Crystal, Space group, Theory, Result
Ce₂MgNi₂, "P4/mbm, #127", DFT-r2SCAN, 5d-projected local density of states at the Fermi level per eV per cerium atom 0.80; 4f-projected local density of states at the Fermi level per eV per cerium atom 1.80; 3d-projected local density of states at the Fermi level per eV per nickel atom 0.20
AgPt₂Se₄, "Fd3̄m, #227", DFT-r2SCAN, 4d-projected local density of states at the Fermi level per eV per silver atom 0.070; 5d-projected local density of states at the Fermi level per eV per platinum atom 0.78; 4p-projected local density of states at the Fermi level per eV per selenium atom 0.53
Sc₃RhPd₂Ga₃, "P6̄2m, #189", DFT-r2SCAN, 3d-projected local density of states at the Fermi level per eV per scandium atom 0.77; 4d-projected local density of states at the Fermi level per eV per rhodium atom 0.61; 4d-projected local density of states at the Fermi level per eV per palladium atom 0.15; 4s-projected local density of states at the Fermi level per eV per gallium atom 0.026; 4p-projected local density of states at the Fermi level per eV per gallium atom 0.72
ScZrCo, Cmc21, DFT-r2SCAN, 3d-projected local density of states at the Fermi level per eV per scandium atom 0.89; 4d-projected local density of states at the Fermi level per eV per zirconium atom 1.01; 3d-projected local density of states at the Fermi level per eV per cobalt atom 0.43
TiPd₆Tl, "P4/mmm, #123", DFT-r2SCAN, 3d-projected local density of states at the Fermi level per eV per titanium atom 0.34; 4d-projected local density of states at the Fermi level per eV per palladium atom 0.25; 6s-projected local density of states at the Fermi level per eV per thallium atom 0.026; 6p-projected local density of states at the Fermi level per eV per thallium atom 0.11
CaAu₂Al₂, "P4/nmm, #129", DFT-r2SCAN, 3d-projected local density of states at the Fermi level per eV per calcium atom 0.43; 5d-projected local density of states at the Fermi level per eV per gold atom 0.089; 3p-projected local density of states at the Fermi level per eV per aluminum atom 0.50
LaMn₄Si₂, "P4₂/mnm, #136", DFT-r2SCAN, 5d-projected local density of states at the Fermi level per eV per lanthanum atom 0.53; 4f-projected local density of states at the Fermi level per eV per lanthanum atom 0.067; 3d-projected local density of states at the Fermi level per eV per manganese atom 0.45; 3p-projected local density of states at the Fermi level per eV per silicon atom 0.083
Li₅Mg₂Ag₅, "C2/m, #12", DFT-r2SCAN, 4d-projected local density of states at the Fermi level per eV per silver atom 0.028
ZrNi₈Au₃, "R3m, #160", DFT-r2SCAN, 4d-projected local density of states at the Fermi level per eV per zirconium atom 0.49; 3d-projected local density of states at the Fermi level per eV per nickel atom 0.79; 5d-projected local density of states at the Fermi level per eV per gold atom 0.13
KSn₂, "P6₃/mmc, #194", DFT-r2SCAN, 5s-projected local density of states at the Fermi level per eV per tin atom 0.080; 5p-projected local density of states at the Fermi level per eV per tin atom 0.46
Rh₂AuSn₄, "R3̄m, #166", DFT-r2SCAN, 4d-projected local density of states at the Fermi level per eV per rhodium atom 0.40; 5d-projected local density of states at the Fermi level per eV per gold atom 0.091; 5s-projected local density of states at the Fermi level per eV per tin atom 0.073; 5p-projected local density of states at the Fermi level per eV per tin atom 0.32
ScCu₃Ga₂, "P6₃/mmc, #194", DFT-r2SCAN, 3d-projected local density of states at the Fermi level per eV per scandium atom 0.65; 3d-projected local density of states at the Fermi level per eV per copper atom 0.082; 4s-projected local density of states at the Fermi level per eV per gallium atom 0.029; 4p-projected local density of states at the Fermi level per eV per gallium atom 0.32